CsSbTeO$_{6}$(0001) surface [P312] by r²SCAN -> valence band maximum below the vacuum level 5.4 eV
MgHgS$_{2}$ [I$\bar{4}$2d] by r2SCAN+rVV10 -> mean atomic volume 24 Å3/atom
MgZr$_{3}$Ni$_{8}$(0001) surface [R3m], spin-unpolarized by r²SCAN -> surface energy per unit area 2.0 J m-2
triclinic copper(II) tungstate(001) surface [P$\bar{1}$] by r²SCAN -> surface energy per unit area 0.4 J m-2
Ba3Sm2WO9 [P-3m1] by r²SCAN -> ΔE$_{f}$ -3.2 eV/atom
Cu$_{4}$MnTe$_{4}$ [C2/m] by r²SCAN (remark: the magnetic order is undecided) -> magnetization M 0.5 μB per atom
Zn$_{2}$AsI [I$\bar{4}$2d] by HSE -> calculated bandgap 2.1 eV
CdAu$_{4}$Ge$_{2}$S$_{7}$ [Cc] by HSE -> ΔE$_{f}$ -0.2 eV/atom
Sc$_{2}$SnP(10$\bar{1}$4) surface [R$\bar{3}$m] by r²SCAN -> surface energy per unit area 0.8 J m-2
cubic perovskite barium tin oxide by PBE0 -> ΔE$_{f}$ -2.3 eV/atom
AuNb$_{2}$Se$_{6}$ [C2/m] by r2SCAN+rVV10 -> shear modulus G 20 GPa, elastic modulus (E) 51 GPa
Zr2TaC2 [C2/c] by r²SCAN -> calculated bandgap 0.0 eV
Fe$_{5}$Al$_{2}$Si [I4/mmm] by r²SCAN (remark: the magnetic order is undecided) -> largest site-resolved magnetic moment 2.72 μ_B, magnetisation μ$_{0M}$ 0.00 T, magnitude of the spin polarisation P at the Fermi energy 0.00 %, min(E$_{non}$-FM) − E$_{FM}$ -19 meV per magnetic atom
Zr8Mo4O16(NO4)(PO4)7 [P1] by HSE -> magnetization M 0.0 μB per atom
ScTi3N [Pm-3m], (100) surface by r²SCAN -> surface energy per unit area 1.6 J m-2
CoAl6Ge2 [P-62m] by r²SCAN -> ΔE$_{f}$ -0.1 eV/atom
LaAgOS (lanthanum silver oxysulfide) [P4/nmm] by r²SCAN -> calculated bandgap 1.8 eV
CuSbTe [Pnma], (301) surface by r²SCAN -> work function 4.7 eV
ZnP [Pbca] by r2SCAN+rVV10 (remark: with most of the surface rearranged) -> particle elongation (Gibbs–Wulff construction) 1.07, ECS flatness 1.093, area fraction of the dominant facet family in the Wulff shape 63 %, mean specific surface energy of the Wulff polyhedron 0.87 J m-2, formation energy at a particle size of 5 nm -0.130 eV/atom, degree of sphericity of the equilibrium crystal habit 0.93
TlTa$_{2}$S$_{4}$ [P$\bar{6}$m2] by r2SCAN+rVV10 -> mean atomic volume 22 Å3/atom
Th$_{7}$Co$_{3}$ [P6$_{3}$mc] by r²SCAN -> ΔE$_{f}$ -0.1 eV/atom
La3Pd4 [R-3] by GGA-PBEsol -> magnetization M 0.0 μB per atom
MgHg$_{4}$S$_{5}$(001) surface [I$\bar{4}$m2] by r2SCAN+rVV10 -> surface energy per unit area 0.3 J m-2
HoCoSi(201) surface [Pnma], spin-unpolarized by r²SCAN -> surface energy per unit area 1.6 J m-2